## an isolated pair of neutral Mg and Ni atoms, lowest electronic state found, the interaction energy over the bare nuclei's repulsion
scalar-relativistic r2SCAN results
remark: not checked against measurements
interatomic screening function at 0.45 Å separation: 0.0839
interatomic screening function at 0.5 Å separation: 0.0685
interatomic screening function at 0.6 Å separation: 0.0472
interatomic screening function at 0.7 Å separation: 0.0334
interatomic screening function at 0.8 Å separation: 0.0233
interatomic screening function at 0.9 Å separation: 0.0158

## O + Rb system (two neutral atoms in free space), lowest electronic state found, the interaction energy over the bare nuclei's repulsion
scalar-relativistic r2SCAN results
remark: not checked against measurements
interatomic screening function at 1.6 Å separation: 0.000121
interatomic screening function at 1.8 Å separation: -0.000766
interatomic screening function at 2 Å separation: -0.00130

## Ar + Ag system (two neutral atoms in free space), lowest electronic state found, the interaction energy over the bare nuclei's repulsion
scalar-relativistic r2SCAN results
remark: not checked against measurements
interatomic screening function at 2 Å separation: 0.000345
interatomic screening function at 2.2 Å separation: 0.000175
interatomic screening function at 2.4 Å separation: 8.86e-05
interatomic screening function at 2.6 Å separation: 4.37e-05
interatomic screening function at 2.8 Å separation: 1.99e-05
interatomic screening function at 3 Å separation: 7.32e-06

## Be + Rh system (two neutral atoms in free space), lowest electronic state found, the interaction energy over the bare nuclei's repulsion
scalar-relativistic r2SCAN results
remark: not checked against measurements
interatomic screening function at 0.4 Å separation: 0.113
interatomic screening function at 0.45 Å separation: 0.0911
interatomic screening function at 0.5 Å separation: 0.0744
interatomic screening function at 0.6 Å separation: 0.0511
interatomic screening function at 0.7 Å separation: 0.0353
interatomic screening function at 0.8 Å separation: 0.0239

## Br + Tc system (two neutral atoms in free space), lowest electronic state found, the interaction energy over the bare nuclei's repulsion
scalar-relativistic r2SCAN results
remark: not checked against measurements; r2SCAN's free Tc atom has a configuration that isn't the lowest in CCSD(T)
interatomic screening function at 1 Å separation: 0.00834
interatomic screening function at 1.1 Å separation: 0.00585
interatomic screening function at 1.2 Å separation: 0.00406
interatomic screening function at 1.3 Å separation: 0.00279
interatomic screening function at 1.4 Å separation: 0.00190
interatomic screening function at 1.5 Å separation: 0.00125

## Mg + I system (two neutral atoms in free space), lowest electronic state found, the interaction energy over the bare nuclei's repulsion
scalar-relativistic r2SCAN results
remark: not checked against measurements
interatomic screening function at 0.2 Å separation: 0.243
interatomic screening function at 0.25 Å separation: 0.188
interatomic screening function at 0.3 Å separation: 0.150
interatomic screening function at 0.35 Å separation: 0.122
interatomic screening function at 0.4 Å separation: 0.0987
interatomic screening function at 0.45 Å separation: 0.0804

## an isolated pair of neutral Ca and Cd atoms, lowest electronic state found, the interaction energy over the bare nuclei's repulsion
scalar-relativistic r2SCAN results
remark: not checked against measurements
interatomic screening function at 2 Å separation: 0.000657
interatomic screening function at 2.2 Å separation: 0.000401
interatomic screening function at 2.4 Å separation: 0.000247
interatomic screening function at 2.6 Å separation: 0.000155
interatomic screening function at 2.8 Å separation: 7.02e-05
interatomic screening function at 3 Å separation: 1.66e-05

## B + Sr system (two neutral atoms in free space), lowest electronic state found, the interaction energy over the bare nuclei's repulsion
scalar-relativistic r2SCAN results
remark: not checked against measurements
interatomic screening function at 0.125 Å separation: 0.410
interatomic screening function at 0.15 Å separation: 0.355
interatomic screening function at 0.2 Å separation: 0.274
interatomic screening function at 0.25 Å separation: 0.221
interatomic screening function at 0.3 Å separation: 0.182
interatomic screening function at 0.35 Å separation: 0.149

## Nb + La system (two neutral atoms in free space), lowest electronic state found, the interaction energy over the bare nuclei's repulsion
scalar-relativistic r2SCAN results
remark: not checked against measurements
interatomic screening function at 0.35 Å separation: 0.0905
interatomic screening function at 0.4 Å separation: 0.0711
interatomic screening function at 0.45 Å separation: 0.0575
interatomic screening function at 0.5 Å separation: 0.0473
interatomic screening function at 0.6 Å separation: 0.0323
interatomic screening function at 0.7 Å separation: 0.0217

## an isolated pair of neutral H and Cl atoms, lowest electronic state found, the interaction energy over the bare nuclei's repulsion
scalar-relativistic r2SCAN results
remark: not checked against measurements
interatomic screening function at 0.25 Å separation: 0.292
interatomic screening function at 0.3 Å separation: 0.248
interatomic screening function at 0.35 Å separation: 0.212
interatomic screening function at 0.4 Å separation: 0.179
interatomic screening function at 0.45 Å separation: 0.149
interatomic screening function at 0.5 Å separation: 0.122

## P + Se system (two neutral atoms in free space), lowest electronic state found, the interaction energy over the bare nuclei's repulsion
scalar-relativistic r2SCAN results
remark: not checked against measurements
interatomic screening function at 0.2 Å separation: 0.262
interatomic screening function at 0.25 Å separation: 0.203
interatomic screening function at 0.3 Å separation: 0.158
interatomic screening function at 0.35 Å separation: 0.125
interatomic screening function at 0.4 Å separation: 0.101
interatomic screening function at 0.45 Å separation: 0.0841

## an isolated pair of neutral S and Lu atoms, lowest electronic state found, the interaction energy over the bare nuclei's repulsion
scalar-relativistic r2SCAN results
remark: not checked against measurements
interatomic screening function at 1.2 Å separation: 0.00359
interatomic screening function at 1.3 Å separation: 0.00249
interatomic screening function at 1.4 Å separation: 0.00166
interatomic screening function at 1.5 Å separation: 0.00102
interatomic screening function at 1.6 Å separation: 0.000505
interatomic screening function at 1.8 Å separation: -0.000190

## an isolated pair of neutral P and Fe atoms, lowest electronic state found, the interaction energy over the bare nuclei's repulsion
scalar-relativistic r2SCAN results
remark: not checked against measurements
interatomic screening function at 1.1 Å separation: 0.00674
interatomic screening function at 1.2 Å separation: 0.00451
interatomic screening function at 1.3 Å separation: 0.00287
interatomic screening function at 1.4 Å separation: 0.00165
interatomic screening function at 1.5 Å separation: 0.000775
interatomic screening function at 1.6 Å separation: 0.000167

## Y + W system (two neutral atoms in free space), lowest electronic state found, the interaction energy over the bare nuclei's repulsion
scalar-relativistic r2SCAN results
remark: not checked against measurements; lacks spin-orbit coupling, which matters here
interatomic screening function at 1.8 Å separation: 9.57e-05
interatomic screening function at 2 Å separation: -4.28e-05
interatomic screening function at 2.2 Å separation: -9.84e-05

## an isolated pair of neutral Ge and Tl atoms, lowest electronic state found, the interaction energy over the bare nuclei's repulsion
scalar-relativistic r2SCAN results
remark: not checked against measurements; lacks spin-orbit coupling, which matters here
interatomic screening function at 1.1 Å separation: 0.00400
interatomic screening function at 1.2 Å separation: 0.00275
interatomic screening function at 1.3 Å separation: 0.00189
interatomic screening function at 1.4 Å separation: 0.00130
interatomic screening function at 1.5 Å separation: 0.000881
interatomic screening function at 1.6 Å separation: 0.000587

## H + Ta system (two neutral atoms in free space), lowest electronic state found, the interaction energy over the bare nuclei's repulsion
scalar-relativistic r2SCAN results
remark: not checked against measurements
interatomic screening function at 0.07 Å separation: 0.533
interatomic screening function at 0.1 Å separation: 0.434
interatomic screening function at 0.125 Å separation: 0.372
interatomic screening function at 0.15 Å separation: 0.321
interatomic screening function at 0.2 Å separation: 0.239
interatomic screening function at 0.25 Å separation: 0.180

## W + Ir system (two neutral atoms in free space), lowest electronic state found, the interaction energy over the bare nuclei's repulsion
scalar-relativistic r2SCAN results
remark: not checked against measurements; lacks spin-orbit coupling, which matters here
interatomic screening function at 1.1 Å separation: 0.00230
interatomic screening function at 1.2 Å separation: 0.00150
interatomic screening function at 1.3 Å separation: 0.000955
interatomic screening function at 1.4 Å separation: 0.000581
interatomic screening function at 1.5 Å separation: 0.000326
interatomic screening function at 1.6 Å separation: 0.000154

## an isolated pair of neutral Cl atoms, lowest electronic state found, the interaction energy over the bare nuclei's repulsion
scalar-relativistic r2SCAN results
remark: not checked against measurements
interatomic screening function at 0.45 Å separation: 0.102
interatomic screening function at 0.5 Å separation: 0.0846
interatomic screening function at 0.6 Å separation: 0.0616
interatomic screening function at 0.7 Å separation: 0.0469
interatomic screening function at 0.8 Å separation: 0.0361
interatomic screening function at 0.9 Å separation: 0.0266

## Fe + Pb system (two neutral atoms in free space), lowest electronic state found, the interaction energy over the bare nuclei's repulsion
scalar-relativistic r2SCAN results
remark: not checked against measurements
interatomic screening function at 0.35 Å separation: 0.0871
interatomic screening function at 0.4 Å separation: 0.0680
interatomic screening function at 0.45 Å separation: 0.0541
interatomic screening function at 0.5 Å separation: 0.0435
interatomic screening function at 0.6 Å separation: 0.0281
interatomic screening function at 0.7 Å separation: 0.0183

## Sn + I system (two neutral atoms in free space), lowest electronic state found, the interaction energy over the bare nuclei's repulsion
scalar-relativistic r2SCAN results
remark: not checked against measurements
interatomic screening function at 1.4 Å separation: 0.00217
interatomic screening function at 1.5 Å separation: 0.00157
interatomic screening function at 1.6 Å separation: 0.00112
interatomic screening function at 1.8 Å separation: 0.000518
interatomic screening function at 2 Å separation: 0.000161
interatomic screening function at 2.2 Å separation: -4.36e-05

## Ne + Na system (two neutral atoms in free space), lowest electronic state found, the interaction energy over the bare nuclei's repulsion
scalar-relativistic r2SCAN results
remark: not checked against measurements
interatomic screening function at 1.4 Å separation: 0.00442
interatomic screening function at 1.5 Å separation: 0.00295
interatomic screening function at 1.6 Å separation: 0.00197
interatomic screening function at 1.8 Å separation: 0.000921
interatomic screening function at 2 Å separation: 0.000473
interatomic screening function at 2.2 Å separation: 0.000280

## an isolated pair of neutral Ne and Ba atoms, lowest electronic state found, the interaction energy over the bare nuclei's repulsion
scalar-relativistic r2SCAN results
remark: not checked against measurements
interatomic screening function at 0.6 Å separation: 0.0463
interatomic screening function at 0.7 Å separation: 0.0334
interatomic screening function at 0.8 Å separation: 0.0234
interatomic screening function at 0.9 Å separation: 0.0163
interatomic screening function at 1 Å separation: 0.0115
interatomic screening function at 1.1 Å separation: 0.00829

## Mn + Bi system (two neutral atoms in free space), lowest electronic state found, the interaction energy over the bare nuclei's repulsion
scalar-relativistic r2SCAN results
remark: not checked against measurements
interatomic screening function at 0.8 Å separation: 0.0130
interatomic screening function at 0.9 Å separation: 0.00919

## an isolated pair of neutral Ni and Tl atoms, lowest electronic state found, the interaction energy over the bare nuclei's repulsion
scalar-relativistic r2SCAN results
remark: not checked against measurements
interatomic screening function at 0.35 Å separation: 0.0857
interatomic screening function at 0.4 Å separation: 0.0668
interatomic screening function at 0.45 Å separation: 0.0531
interatomic screening function at 0.5 Å separation: 0.0426
interatomic screening function at 0.6 Å separation: 0.0270
interatomic screening function at 0.7 Å separation: 0.0175

## Ar + Pt system (two neutral atoms in free space), lowest electronic state found, the interaction energy over the bare nuclei's repulsion
scalar-relativistic r2SCAN results
remark: not checked against measurements; lacks spin-orbit coupling, which matters here
interatomic screening function at 1.6 Å separation: 0.000661
interatomic screening function at 1.8 Å separation: 0.000239
interatomic screening function at 2 Å separation: 7.22e-05
interatomic screening function at 2.2 Å separation: 2.74e-05
interatomic screening function at 2.4 Å separation: 2.97e-05
interatomic screening function at 2.6 Å separation: 7.08e-06

## an isolated pair of neutral Ag and Ba atoms, lowest electronic state found, the interaction energy over the bare nuclei's repulsion
scalar-relativistic r2SCAN results
remark: not checked against measurements
interatomic screening function at 2.4 Å separation: -4.49e-05
interatomic screening function at 2.6 Å separation: -9.44e-05

## As + Pt system (two neutral atoms in free space), lowest electronic state found, the interaction energy over the bare nuclei's repulsion
scalar-relativistic r2SCAN results
remark: not checked against measurements; lacks spin-orbit coupling, which matters here
interatomic screening function at 1.1 Å separation: 0.00373
interatomic screening function at 1.2 Å separation: 0.00249
interatomic screening function at 1.3 Å separation: 0.00162
interatomic screening function at 1.4 Å separation: 0.00102
interatomic screening function at 1.5 Å separation: 0.000591
interatomic screening function at 1.6 Å separation: 0.000296

## Te + Ba system (two neutral atoms in free space), lowest electronic state found, the interaction energy over the bare nuclei's repulsion
scalar-relativistic r2SCAN results
remark: not checked against measurements
interatomic screening function at 0.35 Å separation: 0.0860
interatomic screening function at 0.4 Å separation: 0.0685
interatomic screening function at 0.45 Å separation: 0.0552
interatomic screening function at 0.5 Å separation: 0.0450
interatomic screening function at 0.6 Å separation: 0.0298
interatomic screening function at 0.7 Å separation: 0.0209

## Ca + Xe system (two neutral atoms in free space), lowest electronic state found, the interaction energy over the bare nuclei's repulsion
scalar-relativistic r2SCAN results
remark: not checked against measurements
interatomic screening function at 2 Å separation: 0.000978
interatomic screening function at 2.2 Å separation: 0.000575
interatomic screening function at 2.4 Å separation: 0.000341
interatomic screening function at 2.6 Å separation: 0.000208
interatomic screening function at 2.8 Å separation: 0.000133
interatomic screening function at 3 Å separation: 8.99e-05

## Cl + Nb system (two neutral atoms in free space), lowest electronic state found, the interaction energy over the bare nuclei's repulsion
scalar-relativistic r2SCAN results
remark: not checked against measurements
interatomic screening function at 2 Å separation: -0.000719

## an isolated pair of neutral Cr and Ag atoms, lowest electronic state found, the interaction energy over the bare nuclei's repulsion
scalar-relativistic r2SCAN results
remark: not checked against measurements
interatomic screening function at 0.6 Å separation: 0.0376
interatomic screening function at 0.7 Å separation: 0.0243
interatomic screening function at 0.8 Å separation: 0.0162
interatomic screening function at 0.9 Å separation: 0.0111
interatomic screening function at 1 Å separation: 0.00782
interatomic screening function at 1.1 Å separation: 0.00555

## Cr + Os system (two neutral atoms in free space), lowest electronic state found, the interaction energy over the bare nuclei's repulsion
scalar-relativistic r2SCAN results
remark: not checked against measurements; lacks spin-orbit coupling, which matters here
interatomic screening function at 1.6 Å separation: 8.27e-05
interatomic screening function at 1.8 Å separation: -9.68e-05
interatomic screening function at 2 Å separation: -0.000159